First-principles data

Crystal, Space group, Functional, Bulk elastic modulus [GPa]
CaLaSi₂, #38, r2SCAN, 64
Ba₃GaN₃, #176, r2SCAN, 45
NbPd3, Pmmn, r2SCAN, 214
Ta4SiTe4, Pbam, r2SCAN, 21